compound; symmetry; system; method; remark; result
HgCd2Te3; #44; -; Stillinger-Weber (force field); -; compression modulus 43 GPa
niobium(III) nitride; #194; on the lattice of HfN; GGA-PBE; doubtful; average Fermi velocity 4.805 10⁵ m/s
PbSi4CGe4; #160; at 6 GPa; rev-vdW-DF2; -; "a-axis lattice constant 3.448 Å; c-axis length 55.50 Å; ρ_calc 5.423 g/cc; avg. NN distance rNN 2.267 Å; shortest Pb–neighbor distance in the first coordination shell 2.480 Å; longest Pb–neighbour distance in the first coordination sphere 2.480 Å"
V2ScAgO6; #123; -; PET-OMat-S (machine-learned potential); -; compression modulus 180 GPa
Nb3Hf2Ti3Si8; #25; -; GGA-PBEsol; -; N(E) within ~0.4 eV of EF 0.575 states/eV per atom
Zr3PbO4Cl6; #225; at 12 GPa; r2SCAN+rVV10; -; electron band mass 0.53 m0
MgP2Cr2O10; #1; -; GGA-PBE; -; volume per atom 11 Å³/atom
Ni2Rb3KO4; #38; -; WC; -; maximum spin magnetic moment on a single atom 1.186 μ_B
K2GeBr6; #128; -; r²SCAN; -; "ρ_calc 3.726 g/cc; avg. NN distance rNN 2.706 Å; a-axis lattice constant 7.200 Å; c-axis length 10.84 Å; average of the 6 shortest interatomic distances from the Ge site 2.496 Å"
Ag3Cd; P63/mmc; -; GGA-PBE; -; "a-axis lattice constant 5.918 Å; c-axis length 4.871 Å; ρ_calc 9.802 g/cc; avg. NN distance rNN 2.942 Å"
ScGe2InTe5; #156; -; optB86b-vdW; doubtful: it includes the strain energy of another functional's geometry; enthalpy of formation -0.5 eV per atom
LaFeTe3; Pm-3m; -; LDA; -; "N(E) within ~0.2 eV of EF 1.408 states/eV per atom; spin polarization ratio near the Fermi energy -61.35 %; maximum spin magnetic moment on a single atom 1.734 μ_B"